r2SCAN predicts that cobalt replacing nickel (Co_Ni) (site 4 of 5) in PtNi7Ge8 in Cm, #8 (1 of 14 replaced) has a near-Fermi-level density of states (DOS, window half-width ≈ 0.4 eV) of 0.306 states/eV per atom.

optB88-vdW predicts that a (110)-oriented YScRuAg surface in P4mm, #99 (7.0 Å slab) has a work function φ of 3.28 eV.

r2SCAN predicts that iron replacing copper (Fe_Cu) (site 1 of 2) in tricopper silicide (Cu3Si) in Pmmn, #59 (1 of 24 replaced) (remark: doubtful) has a substitution energy of 0.30 eV.

HSE06 gives ordered ZrCuAl0.25Ga0.75 in P-43m, #215 a calculated band gap of 0.00 eV.

LDA gives rhenium replacing tantalum (Re_Ta) (14-fold site) in Ta2Se in P4/nmm, #129 (1 of 16 replaced) a near-Fermi-level density of states (DOS, window half-width ≈ 0.4 eV) of 0.619 states/eV per atom.

r2SCAN predicts that a (010)-oriented Ti3VC2N2 surface in C2/m, #12 (7.5 Å slab) has a surface energy σ of 3.06 J/m2.

r2SCAN gives Mn substituting for In in GdInO3 in P63cm (1 in 6) a calculated widest band gap in the vicinity of the Fermi level of 1.656 eV and a calculated HOMO-LUMO energy gap ΔEHL of 1.656 eV.

vdW-DF3-opt2 gives a (100)-oriented CaScSe2 surface in P4/nmm, #129 (9.9 Å slab) (remark: doubtful) a near-Fermi-level density of states (DOS, window half-width ≈ 0.2 eV) of 0.650 states/eV per atom.

r2SCAN gives Ge substituting for P (site 3 of 3) in In5AlP6 in C2 (1 in 18) a calculated widest band gap in the vicinity of the Fermi level of 1.222 eV and a calculated HOMO-LUMO energy gap ΔEHL of 0.000 eV.

r2SCAN predicts that a neutral gallium vacancy (V_Ga) in Ti3GaC in Pm-3m, #221 (40 atoms per supercell) has a near-Fermi-level density of states (DOS, window half-width ≈ 0.4 eV) of 0.669 states/eV per atom.

PBEsol gives a (010)-oriented Nb2CuSi2 surface in Immm, #71 (12.9 Å slab) a surface energy σ of 2.38 J/m2.

LDA predicts that MgZnGaPN4 in Pc, #7 (remark: doubtful: it includes the strain energy of another functional's geometry) has a formation energy from the elements of -0.89 eV atom⁻¹.

HSE06 predicts that a (100)-oriented TiPtAuCu surface in I-4m2, #119 (11.7 Å slab) has a calculated band gap of 0.00 eV.

r2SCAN+D3(BJ) gives an isolated sheet of NbSn2S6 in P-31m, #162 (3 ML) a near-Fermi-level density of states (DOS, window half-width ≈ 0.2 eV) of 0.211 states/eV per atom.

r2SCAN+D3(BJ) gives an isolated sheet of Y2CI2 in P-3m1, #164 (2 ML) a me* of 0.36 m_e.

optPBE-vdW gives Sr2CaMgCu4P4 in C2/m, #12 a near-Fermi-level density of states (DOS, window half-width ≈ 0.4 eV) of 0.129 states/eV per atom.

r2SCAN+SOC predicts that the (110) surface of Sc3Ru2Al in P4/mmm (4.6 Å film) (remark: doubtful) has a near-Fermi-level density of states (DOS, window half-width ≈ 0.2 eV) of 0.554 states/eV per atom.

rVV10 gives RbNbOBr4 in C2, #5 a calculated widest band gap in the vicinity of the Fermi level of 1.691 eV and a calculated HOMO-LUMO energy gap ΔEHL of 1.691 eV.

vdW-DF2 gives BaCuBiAs in P4/nmm, #129 a near-Fermi-level density of states (DOS, window half-width ≈ 0.2 eV) of 0.561 states/eV per atom.

HSE06 predicts that a (010)-oriented Bi3PS3 surface in P2_1/m, #11 (4.1 Å slab) has a calculated minimum direct band gap of 1.646 eV.

r2SCAN predicts that a neutral germanium vacancy (V_Ge) (site 6 of 6) in Ge6Si5C3 in Cm, #8 (28 atoms per supercell) has an average outward breathing displacement of the defect's nearest neighbours of -0.310 Å and a displacement d_max of the most displaced host atom of 0.474 Å.

PBEsol predicts that a (001)-oriented Li3Ba2NbN4 surface in C2/c, #15 (14.3 Å slab) has a VBM depth below vacuum of 3.12 eV.

PBEsol predicts that the (10-10) surface of FeCo4Pt in P6/mmm (10.4 Å film) has a work function φ of 4.38 eV.

r2SCAN+SOC gives TiAgZnIn in P4mm, #99 a near-Fermi-level density of states (DOS, window half-width ≈ 0.2 eV) of 0.510 states/eV per atom and a Fermi velocity averaged over the Fermi surface of 4.253 10⁵ m/s.